Computed values

Cl$_4$InOOs in C2/m, monoclinic
functional: DFT-LDA
remark: doubtful: it includes the strain energy of another functional's geometry
ΔH$_f$: -1.02 eV atom⁻¹